{"formula": "tetragonal ReLiO2F4", "sg": "No. 113", "xc": "r2SCAN meta-GGA", "refractive indices for light polarised (across c)": 1.621, "refractive indices for light polarised (along c)": 1.622}
{"formula": "orthorhombic InScS3", "sg": "No. 36", "xc": "r2SCAN and r2SCAN+rVV10", "refractive indices for light polarised (along a)": 2.563, "refractive indices for light polarised (along b)": 2.244, "refractive indices for light polarised (along c)": 2.637}